DFT results

MoO3 in Pmc21 / r2SCAN / crystal density: 4.38 g cm⁻³ / signed distance to the hull of all other phases (positive above): 15 meV atom⁻¹ / energy of cohesion: 5.59 eV atom⁻¹ [experiment: MoO3 (orthorhombic, Pnma): density 4.69 g/cm³, cohesive energy 2136 kJ/mol (atomization energy at 0 K)]
Dy6ZnTiO12 in Cm, no. 8 / r2SCAN / G-modulus: 64 GPa / Young's modulus: 169 GPa